MgPb3Se2Te2 (Cmm2) was studied in evGW0@r²SCAN, where its computed smallest direct gap equals 1.149 eV.